DFT results

## hydroxylated α-cristobalite SiO2(101) (single silanols, 4.9 OH/nm²), band of the O-H stretch of OH bonded to Si (one mode per cell) at the reacting site before the step O-SiMe3* + WF6 → O-WF5* + SiMe3F (earlier: SiMe3(NMe2) binds at O-H and loses NMe2 as HNMe2), slab model with a cell area of 1.6 nm²
r2SCAN+rVV10 results
mean bond distance of the stretching bonds: 0.963 angstrom
longitudinal interatomic force constant (Cartesian IFC) of the bond: 48.9 eV/Å²